With rVV10, we obtain for Bi-site Mg (next to 3 S and 3 Te) in Bi3Sb3S4Te5 in P1, no. 1 (1/6 substitution) a substitution energy of -1.23 eV.
Calculations on Cd-site Hg (site 4 of 4) in ordered Cd0.5Zn0.5S0.125Se0.875 in Pm, no. 6 (1/8 substitution) with r²SCAN+D4 yield a substitution energy of 1.04 eV.
Calculations on Al-site Zn in beta-aluminum titanate in Cmcm, no. 63 (1/12 substitution) with GGA-PBEsol yield a substitution energy of 6.08 eV.
With GGA-PBEsol, we obtain for Ge substituting for Te in BeTe in F-43m (1 in 27) (remark: doubtful) a substitution energy of 3.19 eV.